ThCo [Cmcm] by DFT (r2SCAN) => resistivity at 300 K (a) 14 μΩ cm, resistivity at 300 K (b) 32 μΩ cm, resistivity at 300 K (c) 15 μΩ cm
BaZn2Si2 [I4/mmm] by DFT (r2SCAN) => resistivity at 300 K (a) 20 μΩ cm, resistivity at 300 K (c) 32 μΩ cm